Calculated properties

c-silicon, (Sn<sub>Si</sub>–Zn<sub>Si</sub>) defect complex, μ<sub>tot</sub>(q = 0) = 0 μB, μ<sub>tot</sub>(q = -1) = 1 μB by r2SCAN meta-GGA (remark: such energies were too low in their lab check) → photon energy of vertical emission on electron capture at charge 0, if radiative 0.43 eV, Franck-Condon photoionization energy for electron release from charge -1 0.56 eV, vertical emission energy for radiative hole capture at charge state -1 0.21 eV, vertical photoionisation energy for hole release from charge state 0 0.35 eV
α-aluminum oxide, N<sub>O</sub>, μ<sub>tot</sub>(q = +3) = 0 μB, μ<sub>tot</sub>(q = +2) = 1 μB by r2SCAN meta-GGA (remark: it has rearranged away from the named sites; one charge would lose its carrier to a band; such energies were too low in their lab check) → photon energy of vertical emission on electron capture at charge +3, if radiative 2.25 eV, vertical photoionisation energy for hole release from charge state +3 4.90 eV
ordered Hf<sub>0.5</sub>Zr<sub>0.5</sub>O<sub>2</sub> (Pc, monoclinic), Ge<sub>Hf</sub>, μ<sub>tot</sub>(q = 0) = 0 μB, μ<sub>tot</sub>(q = -1) = 1 μB by DD-r²SCAN (remark: one charge is never the lowest (negative U); the host also self-traps holes; such values missed their lab check) → vertical emission energy for radiative hole capture at charge state -1 2.58 eV
wurtzite ZnO (P63mc), Co on Zn's site, net spin 4 μB at charge +1 and 3 μB at charge 0 by HSE06 hybrid DFT (remark: such energies were too low in their lab check) → photon energy of vertical emission on electron capture at charge +1, if radiative 0.57 eV, Franck-Condon photoionization energy for electron release from charge 0 2.32 eV, vertical emission energy for radiative hole capture at charge state 0 0.22 eV, vertical photoionisation energy for hole release from charge state +1 1.98 eV